| compound | symmetry | system | functional | remark | result |
|---|---|---|---|---|---|
| gaseous SiH3OO | - | name: silylperoxyl radical | binary-encounter-Bethe (BEB) theory on Hartree-Fock orbitals with an ωB97M-V threshold | - | maximum of the total ionization cross section σ$_{ion}$(E) for electron collisions 6.32 Å² |
| monoclinic HfO$_{2}$ | - | tin-nitrogen pair ($\mathrm{Sn_{Hf}}$–$\mathrm{N_{O}}$), net charge -1, at the O lattice position having 4 Hf atoms 2.14 to 2.25 Å away | r²SCAN | such values missed their lab check | O 1s binding energy shift relative to defect-free bulk in the initial-state approximation (single atom 3.2 Å from the defect centre) -0.18 eV; O 1s binding energy shift relative to defect-free bulk in the initial-state approximation (single atom 3.3 Å from the defect centre) -0.22 eV; O 1s binding energy shift relative to defect-free bulk in the initial-state approximation (single atom 3.4 Å from the defect centre) -0.31 eV; O 1s binding energy shift relative to defect-free bulk in the initial-state approximation (single atom 3.5 Å from the defect centre) -0.24 eV; O 1s binding energy shift relative to defect-free bulk in the initial-state approximation (single atom 3.6 Å from the defect centre) -0.20 eV; O 1s binding energy shift relative to defect-free bulk in the initial-state approximation (single atom 4.7 Å from the defect centre) -0.27 eV |
| a 4-layer stack of H-MoTe2 in AbA CaC BcB CbC stacking | - | sites lettered from the bottom, anions in capitals | HSE06 on r2SCAN+rVV10 geometries | not checked against measurements | calculated band gap 1.33 eV |
| OH-terminated amorphous Al$_{2}$O$_{3}$ (7.2 OH nm⁻²) | - | reaction OH* + BuNH2 → C4H10N* + H2O (BuNH2 = butylamine), in-plane cell area 1.11 nm² | HSE06-D3(BJ)//r2SCAN+rVV10 | r2SCAN+rVV10 missed its lab check on barriers; one patch of a glass that a learned potential made; the slab has a lower form | activation energy E$_{a}$ referenced to the adsorbed state 1.69 eV; ΔE‡ relative to the separated reactants 0.00 eV |
| Gd-doped antipolar orthorhombic Pbca Hf$_{0.5}$Zr$_{0.5}$O$_{2}$ with 6.25% Gd on the cation sites and 1.56% charge-compensating O vacancies on the O sites | - | lattice-matched to the polar phase's (111) plane under +1% biaxial strain, own minimum-energy orientation, cation disorder from a single Hf$_{15}$Zr$_{15}$Gd$_{2}$O$_{63}$ SQS | HSE06 on r2SCAN+rVV10 geometries | not checked against measurements | relative energy with respect to the ferroelectric Pca2_1 film -5.1 meV per formula unit |
| ZnS | #216 | (111) coherent twin boundary, twin related by rotation about the plane normal, not by reflection | r²SCAN | not checked against measurements | planar fault energy 5.9 mJ/m²; unrelaxed fault energy 6.0 mJ/m² |
| N(CH$_{3}$)$_{2}$ adlayer on the Al-terminated θ-CuAl$_{2}$(001) surface | - | slab cell with a surface area of 1.46 nm² | rev-vdW-DF2 | not checked against measurements; the surface itself rearranges; at best metastable in rev-vdW-DF2; may be far too high, as forms that rebuild the surface were set aside | adsorbate formation energy, averaged over all adsorbates at 6.2/nm², with respect to CH$_{4}$(g), NH$_{3}$(g) and H$_{2}$(g) 1.50 eV |
| amorphous 10:1:1 indium-gallium-zinc oxide | - | 10 O atoms (those within 4 Å of the defect) at an O vacancy (charge 0; the missing O was bonded to 3 In; nearest metals In at 1.8 Å, In at 2.3 Å, In at 2.3 Å, In at 3.1 Å and In at 3.6 Å) | r²SCAN | not checked against measurements; a learned potential made the glass; it may ionize in a larger cell | mean initial-state chemical shift in O 1s binding energy with respect to the same sites in the defect-free host 0.01 eV |